Simulation summary

| Compound | Symmetry | System | Theory | Remark | Result |
|---|---|---|---|---|---|
| FeNiTe (iron nickel telluride) | P3̄m1 | - | r2SCAN+rVV10 | - | E_form -0.1 eV per atom |
| Hf₂Se₄Te₂Ti | C2/m | point defect Y_{Hf}, 1/6 substitution | r2SCAN+D3(BJ) | - | substitution energy -0.5 eV |
| intermetallic UPt | Cmcm | (0 0 1) surface, 4.0-Å-thick slab | PBEsol+SOC | - | E_vac − EF 3.9 eV |
| V₄GaGe (vanadium gallium germanide) | P4/mmm | point defect As_{Ge}, 1/4 substitution | DFT-PBEsol | - | DOS within ~0.4 eV of EF 0.753 states/eV per atom |
| InGa3PAs3 | Amm2 | Ge substituting for Ga (next to 2 As and 2 P), 1 in 12 | DFT-r2SCAN | - | lattice parameter along the a axis 4.065 Å; length of lattice vector b 8.118 Å; c-axis lattice parameter 11.51 Å; mean dopant-site bond length (CN = 4) 2.535 Å; volume change per atom 1.012 % |
| Y₄InSe₃ (yttrium indium selenide) | I4/mmm | - | DFT-PBEsol | - | lowest optical phonon frequency at Γ (imaginary shown as negative) 71.47 cm⁻¹ |
| 3R-CuInO₂ | - | point defect Nb_{In}, 25% Nb-doped | DFT-r2SCAN | - | lattice parameter along the a axis 3.332 Å; c-axis lattice parameter 17.27 Å |
| ordered Sn₀.₅Ge₀.₄₃₇₅Si₀.₀₆₂₅ | P1 | point defect P_{Ge} (site 6 of 7), 1/14 substitution | r2SCAN+SOC | doubtful: it includes the strain energy of another functional's geometry | substitution energy 0.5 eV |
| Ag3PSe4 | Pmn21 | - | DFT (LDA) | - | calculated widest gap in the density of states around EF 0.219 eV; calculated HOMO-LUMO gap 0.219 eV |
| ordered GeSe₀.₅Te₀.₅ | - | point defect Br_{Se} in a sheet, doped with 25% bromine, biaxially strained in-plane by +0.75% | DFT-HSE06 | - | calculated widest gap in the density of states around EF 0.593 eV; calculated HOMO-LUMO gap 0.000 eV |
| BaTiH₄ (barium titanium hydride) | R3̄m | (112̄0) surface, 6.9-Å-thick slab | HSE12s | - | E_vac − EF 1.5 eV |
| GdScSi (gadolinium scandium silicide) | I4/mmm | (1 0 0) surface, 4.2-Å-thick slab | DFT-HSE06 | doubtful: it includes the strain energy of another functional's geometry | specific surface energy 1.2 J/m2 |
| Cd₂HgS₂Te | I4̄m2 | point defect Zn_{Cd}, 1/10 substitution | r2SCAN-L | - | calculated widest gap in the density of states around EF 0.413 eV; calculated HOMO-LUMO gap 0.413 eV |
| GeTe₄Ti | Cmc2₁ | 2D slab, thickness of 2 layers | r2SCAN+D3(BJ) | - | calculated smallest direct gap 0.596 eV |
| intermetallic TiNb₂Mn₃ | P4/mmm | - | DFT-PBEsol | - | bulk elastic modulus 222 GPa |
| intermetallic Ag₄CuIn | P4/mmm | point defect Pd_{Ag} (13-fold site), 1/16 substitution | r2SCAN+SOC | - | DOS within ~0.4 eV of EF 0.296 states/eV per atom |
| intermetallic MgTi | P4/nmm | (1 0 1) surface, 10.9-Å-thick slab | DFT-HSE06 | - | DOS within ~0.2 eV of EF 0.404 states/eV per atom |
| B1 CTi | - | point defect Ca_{Ti}, 1/16 substitution | DFT-PBEsol | - | substitution energy 5.6 eV |
| YMn₂Al₂C (yttrium manganese aluminum carbide) | P4/mmm | point defect Ge_{C}, 1/4 substitution | DFT-HSE06 | - | substitution energy -2.4 eV |
| intermetallic Ni₂In₃ | P3̄m1 | point defect Sc_{Ni}, 16.7% Sc-doped | r2SCAN+SOC | - | DOS within ~0.4 eV of EF 0.411 states/eV per atom |
| AlAs₅B₂Ga₂ | Cm | (0 1 0) surface, 5.6-Å-thick slab | HISS | - | calculated band gap 1.0 eV |
| Ba₂TaN₃ (barium tantalum nitride) | C2/c | - | DFT-HSE06 | - | calculated smallest direct gap 3.032 eV |
| intermetallic Fe₉Co₂Pt | P4/mmm | point defect V_{Co}[0], cell size N_atoms = 24 | DFT (LDA) | - | DOS within ~0.4 eV of EF 0.966 states/eV per atom; spin polarization near EF -21.36 %; net spin magnetization integrated over the cell 52.11 μ_B; highest spin moment of any atom 2.679 μ_B |
| intermetallic MgZr | - | film, in (001) orientation,, thickness ≈ 10 Å, indexed as {100} in the underlying cubic cell, Cd substituted for the outermost Mg | EV93 | - | DOS within ~0.2 eV of EF 1.185 states/eV per atom |
| AsSbSr₃ | Pmmn | - | DFT-PBEsol | - | transverse elastic wave velocity in the polycrystal 2.166 km s⁻¹; Debye temperature (elastic) 219.9 K |
| intermetallic Ba₃Ag₂Sn₂ | C2/m | (0 1 0) surface, 9.9-Å-thick slab | MACE-MPA-0 (machine-learned potential) | - | specific surface energy 0.5 J/m2 |
| intermetallic Pd₄AuZn₅ | P4/mmm | (1 1 0) surface, 6.1-Å-thick slab | DFT-HSE06 | - | E_vac − EF 4.4 eV |
| Al₃AsNSb | Cm | point defect V_{Al}[0] (site 1 of 6), cell size N_atoms = 36 | DFT-PBEsol | - | displacement d_max of the most displaced host atom 0.440 Å |
| B2 PdAl | Pm-3m | V substituting for Al, 1 in 16 | MACE-MPA-0 (machine-learned potential) | - | substitution energy 1.7 eV |
| intermetallic Ca₄YIn₅ | P4/mmm | - | DFT (LDA) | doubtful: it includes the strain energy of another functional's geometry | E_form -0.6 eV per atom |
| LiLuS₂ (lithium lutetium sulfide) | I4₁/amd | - | MS0 | - | atomic volume 19 A^3/atom |
| Cs₂InBr₅ (cesium indium bromide) | P4/mmm | - | DFT-HSE06 | - | bulk elastic modulus 9 GPa |